Computed values

A Sc substitutional on Sn in rutile SnO₂ (P4₂/mnm, no. 136) (in the q = -1 charge state) was studied in DFT-r2SCAN, where its distance from Sc to O (the 6 nearest O) equals 2.10 Å and its stretching force constant between Sc and O (the 6 nearest O) equals 4.1 eV/Å².
Within DFT-HSE06, a Sc substitutional on Zn in ZnInGaO₄ (R3m, no. 160) (ordered cell, defect charge +1) is found to have a distance from Sc to O (the 3 nearest O) of 2.00 Å, a stretching force constant between Sc and O (the 3 nearest O) of 9.3 eV/Å², a distance from Sc to O (the 4th nearest O) of 2.02 Å, a stretching force constant between Sc and O (the 4th nearest O) of 7.5 eV/Å², a distance from Sc to O (the 5th nearest O) of 2.32 Å and a stretching force constant between Sc and O (the 5th nearest O) of 0.2 eV/Å².